Ca5CoO6 (calcium cobalt oxide) (space group C2/m), neutral Ca(i) defect, 36-atom cell, μi = μi(pure element)
functional: r2SCAN
ΔEf: 1.11 eV

InGa6P3Sb4 (space group Cm), neutral In(P) defect (site 2 of 3), 42-atom cell, μi = μi(pure element)
functional: PBEsol
remark: doubtful
ΔEf: 1.65 eV

MgPbSe2 (magnesium lead selenide) (space group P-1), neutral Va(Se) defect (next to 2 Mg and 4 Pb), 32-atom cell, μi = μi(pure element)
functional: r2SCAN+SOC
remark: doubtful: it includes the strain energy of another functional's geometry
ΔEf: 2.48 eV

In4Al3P6As (space group R3m), neutral In vacancy (site 2 of 4), 42-atom cell, from the pure elements
functional: r2SCAN+D3(BJ)-ATM
ΔEf: 4.74 eV

Pd5SnSi (palladium tin silicide) (space group P4/mmm), neutral Va(Si) defect, 28-atom cell, μi = μi(pure element)
functional: PET-OMat-S (machine-learned potential)
ΔEf: 3.46 eV

Sr2H3B5O11 (space group C2), neutral Va(B) defect (site 3 of 3), 42-atom cell, μi = μi(pure element)
functional: r2SCAN
ΔEf: 9.25 eV

HfNi2ZnAl4 (space group I4/mmm), neutral Ni-on-Zn antisite, 32-atom cell, from the pure elements
functional: SevenNet-0 (machine-learned potential)
ΔEf: -0.17 eV

PtNb2S4Se2 (space group C2/m), neutral Pt(S) defect (next to 3 Nb), 27-atom cell, μi = μi(pure element)
functional: HSE06
remark: doubtful: it includes the strain energy of another functional's geometry
ΔEf: 1.55 eV

CuZnCr4S8 (copper zinc chromium sulfide) (space group I-4m2), neutral Cu(Cr) defect, 28-atom cell, μi = μi(pure element)
functional: r2SCAN
remark: doubtful: it includes the strain energy of another functional's geometry
ΔEf: 2.87 eV

WCrCo2 intermetallic (space group P4/mmm), neutral Va(Cr) defect, 32-atom cell, μi = μi(pure element)
functional: r2SCAN
ΔEf: 2.06 eV

Ti4CoPt3Si4 (space group Pm), neutral Ti vacancy (next to 1 Co, 5 Pt, 5 Si and 4 Ti), 24-atom cell, from the pure elements
functional: r2SCAN
ΔEf: 3.31 eV

Sr8BiSb5 (strontium bismuth antimonide) (space group I-4), neutral Sb(Sr) defect (site 1 of 2), 28-atom cell, μi = μi(pure element)
functional: PBEsol
ΔEf: 1.78 eV

LiMoOsAl (space group F-43m), neutral Mo-on-Os antisite, 32-atom cell, from the pure elements
functional: PBEsol
ΔEf: 1.74 eV

Cs2Rb2OBr2 (space group I4/mmm), neutral Li(i) defect, 35-atom cell, μi = μi(pure element)
functional: HSE06
remark: doubtful: it includes the strain energy of another functional's geometry
ΔEf: 0.97 eV

Ca5NbN4F2 (space group Amm2), neutral Va(Ca) defect (4-fold site), 36-atom cell, μi = μi(pure element)
functional: LDA
remark: doubtful: it includes the strain energy of another functional's geometry
ΔEf: 1.49 eV

Ga4Al2P3Sb3 (space group P3m1), neutral Va(Al) defect (next to 3 P and 1 Sb), 36-atom cell, μi = μi(pure element)
functional: PBEsol
remark: doubtful
ΔEf: 2.65 eV